First-principles data

| compound | symmetry | system | theory | remark | density of states N(E) averaged over approximately E_F ± 0.4 eV [states/eV per atom] |
|---|---|---|---|---|---|
| ordered Zr0.5Ti0.5N | No. 123 | 1 + 1 superlattice | PBEsol | - | 0.409 |
| ordered Zr0.5Ti0.5TaW | No. 53 | 2 + 2 superlattice | PBEsol | doubtful | 0.751 |